Computed values

Q: What does r²SCAN give for Li2CaMgBr4Cl2 in P1?
A: The longest distance from Ca to its first shell of neighbours is 2.931 Å.